Computed values

When an N atom (in C4H11N2Sb; bonded to 2 C and Sb) of the adsorbed product of the step O-Sb(NMe2)2* + H → O-Sb(NMe2)(NMeCH2)* + H2 (earlier: Sb(NMe2)3 binds at O-H and loses NMe2 as HNMe2) on α-cristobalite SiO2(101) with 4.9 single silanols per nm² (coverage 0.61 per nm²) is calculated with r2SCAN+rVV10 (remark: the product may have lower forms), the d_min(N–C) is 1.36 Å, the largest bonded N–C distance is 1.45 Å, the length of the N–Sb bond is 2.03 Å and the height h above the top non-H atom of the adsorbate-free slab is 2.0 Å.

When an N atom (bonded to 2 C and Sn; one of 3 alike) of intact adsorbed Sn(NMe2)4 on F/Si(100)-(2×1) (1 ML, one F per dimer atom) (adsorbed at an areal density of 0.85/nm²) is calculated with r2SCAN+rVV10 (remark: at best metastable, as a reacted form is lower), the d_min(N–C) is 1.45 Å, the largest bonded N–C distance is 1.46 Å, the length of the N–Sn bond is 2.01 Å and the height h above the top non-H atom of the adsorbate-free slab is 2.6 Å.